Calculated properties

crystal & space group & system & functional & mean nearest-neighbour distance [Å] & mean bond length between the Pb site and its 12 nearest neighbours [Å] \\
\hline
NbFePb$_{2}$O$_{6}$ & P4/mmm & lattice parameters set to Ba$_{2}$FeNbO$_{6}$ values & DFT (PBEsol) & 2.134 & 2.867 \\